Calculated properties

## tetragonal Rh2AgGa2 [P4/mbm]
GGA-PBEsol results
remark: without LO-TO splitting
highest phonon wavenumber at q = 0 (without LO–TO splitting): 278 cm-1

## L-Mg2NF, (001) facet, 7.5 Å film
GGA-PBEsol results
surface formation energy: 0.93 J m-2

## Li2PtAl [F-43m], (110) surface, 12.7 Å film
r2SCAN+SOC results
density of states within about 0.2 eV of the Fermi energy: 0.348 states/eV per atom

## monoclinic MgZn2HgSTe3 [Pm]
HSE06 hybrid DFT results
average electron effective mass: 0.13 m_0

## tetragonal Ti2TaSb [P42/mmc], Hf_Ta center, 1 in 8
r2SCAN meta-GGA results
density of states within about 0.4 eV of the Fermi energy: 1.221 states/eV per atom

## MgZn3In4As4Se4 [R3m]
r2SCAN meta-GGA results
hole eff. mass (directional harmonic avg.): 0.149 m_0
enthalpy of mixing ΔH_mix from the R3m end members ZnInAsSe and MgInAsSe: 2.237 meV atom⁻¹

## Lu2ZrO5, slab cut parallel to the (001) plane, about 11 Å thick (on the ordered crystal's own axes)
r2SCAN meta-GGA results
EA: 1.09 eV

## ScHf3Al8 [P3m1], Sn substituting for Al (site 3 of 4), 1 in 24
r2SCAN meta-GGA results
cell parameter a: 5.261 Å
unit cell dimension c: 8.727 Å
average distance from the dopant site to its 6 nearest neighbors: 2.737 Å
volume change per atom: 1.071 %